Calculated properties

According to vdW-DF-cx, Ti3ZrCd8O16 (P2, No. 3) (remark: doubtful: it includes the strain energy of another functional's geometry) has an energy of mixing from Cd2TiO4 and Cd2ZrO4 in the P4322 structure of 3.439 meV/atom.